Calculated properties

Compound; Symmetry; Case; Method; Remark; Result
Ga5N4As; R3m; C on the N site (site 2 of 4), 1 in 16; r²SCAN+SOC; -; N(E) within ~0.4 eV of EF 0.057 states/eV per atom
SnAl3Sr2; R-3m; -; r²SCAN+D3(BJ); -; N(E) within ~0.4 eV of EF 0.386 states/eV per atom
Zr4Co4AlGa; C2/m; -; r2SCAN; -; "N(E) within ~0.4 eV of EF 0.866 states/eV per atom; formation energy referenced to the Immm phases of Zr2Co2Al and Zr2Co2Ga -0.444 meV per atom"
Mg3Ga; Pmmn; neutral Ga vacancy, 32-atom cell; PBEsol; -; N(E) within ~0.4 eV of EF 0.392 states/eV per atom
rhombohedral BiBaO3; -; Ta on the Ba site, 1 in 8; PBEsol; -; N(E) within ~0.4 eV of EF 0.137 states/eV per atom
Al4Cu4WTa3; Cm; -; AM05; -; N(E) within ~0.4 eV of EF 0.430 states/eV per atom
Ga2CuPtY; P4/nmm; Zr on the Y site, 1 in 6; r2SCAN; -; N(E) within ~0.4 eV of EF 0.489 states/eV per atom
ZrSc6Se8; I4/mmm; Te on the Se site (6-fold site), 1 in 16; HSE06; -; N(E) within ~0.4 eV of EF 0.429 states/eV per atom
MnV2Ti; Immm; -; mBEEF; -; N(E) within ~0.4 eV of EF 0.969 states/eV per atom
L12 Pt3Cr; Pm-3m; Cu on the Pt site, 1 in 24; PBEsol; -; "N(E) within ~0.4 eV of EF 1.024 states/eV per atom; spin polarization P close to the Fermi level 63.12 %; M_tot per cell 21.12 μ_B; largest single-site spin moment (m_max) 2.762 μ_B"
Al3Ti; I4/mmm; Hf on the Ti site (site 1 of 2), 25% Hf; vdW-DF-C09; -; N(E) within ~0.4 eV of EF 0.367 states/eV per atom
YAuAgAl; F-43m; neutral Ag-on-Al antisite, 32-atom cell; HSE06; -; N(E) within ~0.4 eV of EF 0.336 states/eV per atom
Re3HfS4Te4; R3m; neutral S monovacancy (next to 1 Hf and 2 Re), 24-atom cell; r2SCAN; -; N(E) within ~0.4 eV of EF 0.499 states/eV per atom
CuIr2O6; P42/mnm; -; HSE06; -; N(E) within ~0.4 eV of EF 0.394 states/eV per atom
Mn4Sc4SiGe3; Pm; -; r2SCAN; not the ground state; "N(E) within ~0.4 eV of EF 0.647 states/eV per atom; spin polarization P close to the Fermi level -31.79 %; largest single-site spin moment (m_max) 3.823 μ_B; formation energy referenced to the Pnma phases of ScMnSi and ScMnGe 0.474 meV per atom"
Ru2Mo5MnC4N4; Cm; middle pair; HSE06; -; N(E) within ~0.4 eV of EF 0.310 states/eV per atom
Ti6Co7Al16; Fm-3m; -; optB88-vdW; -; N(E) within ~0.4 eV of EF 0.744 states/eV per atom
SnIn4Zn3Ba2; P-4m2; Sr on the Ba site, 25% Sr; rMS-RPBEl; doubtful: the k-mesh, or the interpolation on it, may be too coarse; N(E) within ~0.4 eV of EF 0.348 states/eV per atom
Nb2CSb; R-3m; -; r2SCAN; -; N(E) within ~0.4 eV of EF 0.600 states/eV per atom
AlGa4Rh; I4/mcm; -; r2SCAN; -; N(E) within ~0.4 eV of EF 0.343 states/eV per atom
CaPt2AlGe; P4/nmm; Pb substituting for Al, 25% Pb; rev-vdW-DF2; -; N(E) within ~0.4 eV of EF 0.530 states/eV per atom
Cu2Hf; I4/mmm; Mn on the Hf site, 1 in 9; r2SCAN; -; "N(E) within ~0.4 eV of EF 0.354 states/eV per atom; spin polarization P close to the Fermi level 3.36 %; M_tot per cell 6.299 μ_B; largest single-site spin moment (m_max) 4.121 μ_B"
BiSnAg2Te4; P2/m; neutral Ag on the Sn site, 32-atom cell; SG4; -; N(E) within ~0.4 eV of EF 0.403 states/eV per atom
GaZn2AuBa; I4mm; neutral interstitial Ga, 25-atom cell; rev-vdW-DF2; -; N(E) within ~0.4 eV of EF 0.430 states/eV per atom
NiPtTa4; P4/mcc; -; WC; -; N(E) within ~0.4 eV of EF 0.893 states/eV per atom
ZnIr3V2; P4/mmm; neutral vanadium monovacancy, 24-atom cell; r²SCAN+SOC; -; N(E) within ~0.4 eV of EF 0.715 states/eV per atom
Heusler AlCo2Nb; -; Cu on the Co site, 6.25% Cu; GAM; -; "N(E) within ~0.4 eV of EF 0.472 states/eV per atom; spin polarization P close to the Fermi level 16.70 %; M_tot per cell 14.31 μ_B; largest single-site spin moment (m_max) 1.204 μ_B"
IrRuCaSi2; I-4m2; neutral Ca monovacancy, 25-atom cell; r2SCAN; -; N(E) within ~0.4 eV of EF 0.384 states/eV per atom
Mo5WN6; R32; -; HISS; -; N(E) within ~0.4 eV of EF 0.450 states/eV per atom
Ca3HfPd4; P4/mmm; Ti substituting for Hf, 1 in 4; BEEF-vdW; -; N(E) within ~0.4 eV of EF 0.546 states/eV per atom
Ga3Ni9BC2; P-3m1; -; PBEsol; -; N(E) within ~0.4 eV of EF 0.545 states/eV per atom
ScCaSe2; P4/mmm; -; HSE03; -; N(E) within ~0.4 eV of EF 0.372 states/eV per atom